We ran PET-OMat-S (machine-learned potential) on tetragonal CuAl₂ (I4/mmm) and found that its lowest zone-center optical phonon frequency (negative if imaginary) is 150.2 cm⁻¹.

When WMoS2Se2 (P3m1) is calculated with GFN1-xTB (tight binding), the lowest zone-center optical phonon frequency (negative if imaginary) is 21.77 cm⁻¹.

When tetragonal RuNi (P4/mmm) is calculated with GGA-PBE, the lowest zone-center optical phonon frequency (negative if imaginary) is 177.1 cm⁻¹.

When monoclinic CoPtNi₂ (P2/m) is calculated with EAM (force field), the lowest zone-center optical phonon frequency (negative if imaginary) is 98.46 cm⁻¹.

When rhombohedral MgBe₄Au₃ (R3) is calculated with MACE-MPA-0 (machine-learned potential), the lowest zone-center optical phonon frequency (negative if imaginary) is 64.04 cm⁻¹.

When TiAl (P4/nmm) is calculated with DFT-LDA, the lowest zone-center optical phonon frequency (negative if imaginary) is 92.43 cm⁻¹.

When orthorhombic FeTeSe (Pmn2₁) (uniaxially strained by +0.75% along [010]) is calculated with GGA-PBEsol, the lowest zone-center optical phonon frequency (negative if imaginary) is 122.3 cm⁻¹.

We ran PET-OMat-S (machine-learned potential) on rhombohedral Ti₄TaC₅ (R-3m) and found that its lowest zone-center optical phonon frequency (negative if imaginary) is 102.9 cm⁻¹.

When CdZnTe2 (R3m) is calculated with Stillinger-Weber (force field), the lowest zone-center optical phonon frequency (negative if imaginary) is 54.02 cm⁻¹.

When tetragonal Al₂PSb (P-4m2) is calculated with PBE+D3(BJ), the lowest zone-center optical phonon frequency (negative if imaginary) is 91.94 cm⁻¹.

When tetragonal LiNaBr₂ (P4/mmm) is calculated with PET-OMAD-S (machine-learned potential), the lowest zone-center optical phonon frequency (negative if imaginary) is -148.4 cm⁻¹.

When trigonal HfRu₂N₃ (P-3m1) is calculated with PET-MAD-S 1.6 (machine-learned potential), the lowest zone-center optical phonon frequency (negative if imaginary) is -167.0 cm⁻¹.